With r2SCAN+rVV10, we obtain for the (0 1 -1) surface plane of RbH<sub>2</sub>I<sub>3</sub>O<sub>9</sub> in No. 1 a surface formation energy of 0.42 J m-2.

Calculations on the (1 0 3) surface plane of Sn<sub>2</sub>Ag<sub>2</sub>Ba in No. 139 with r2SCAN+rVV10 yield a surface formation energy of 0.75 J m-2.

Calculations on the (1 1 0) surface plane of CdGe<sub>2</sub>O<sub>5</sub> in No. 2 with r2SCAN+rVV10 yield a surface formation energy of 0.94 J m-2.

Calculations on the (1 1 6) surface plane of Pd<sub>7</sub>YAs<sub>2</sub> in No. 139 with r²SCAN yield a surface formation energy of 1.14 J m-2.

With r²SCAN, we obtain for the (1 0 3) surface plane of BeMgS<sub>2</sub> in No. 122 a surface formation energy of 0.75 J m-2.

Calculations on the (1 1 0) surface plane of Heusler SnFeRu<sub>2</sub> with r²SCAN yield a surface formation energy of 2.02 J m-2.

Calculations on the (121) surface of SrZrO3 in Pnma with r²SCAN yield a surface formation energy of 1.32 J m-2.

Calculations on the (1 0 0) surface plane of PbIn<sub>2</sub>Se in No. 122 with r2SCAN+rVV10 (remark: perhaps lowered by a distortion) yield a surface formation energy of 0.45 J m-2.

With r²SCAN, we obtain for the (1 1 2) surface plane of yavapaiite-type SrGeP<sub>2</sub>O<sub>8</sub> in No. 12 a surface formation energy of 0.88 J m-2.

Calculations on the (11-20) surface plane of SrBAsO<sub>5</sub> in No. 144 with r²SCAN yield a surface formation energy of 0.64 J m-2.

With r²SCAN, we obtain for the (0001) surface plane of Cr<sub>2</sub>Se<sub>3</sub> in No. 163 a surface formation energy of 0.62 J m-2.

Calculations on the (3 2 1) surface plane of A15 GaNb<sub>3</sub> with r²SCAN yield a surface formation energy of 2.16 J m-2.